When one impact of a neutral 25 eV Cl atom on free monolayer of h-BN (incident along the normal, on a line that passes 0.71 Å from B at the top and 0.73 Å from N at the top, slab at 0 K) is calculated with r²SCAN molecular dynamics (remark: one trajectory, not a mean), the maximum depth d$_{max}$ of Cl below the topmost host atom (negative above it) is -0.18 Å, the closest-approach distance r$_{min}$ of the projectile to any boron atom is 1.38 Å, the closest-approach distance r$_{min}$ of the projectile to any nitrogen atom is 1.53 Å, the largest recoil energy imparted to any one boron atom of the target is 4.71 eV and the largest recoil energy imparted to any one nitrogen atom of the target is 8.45 eV.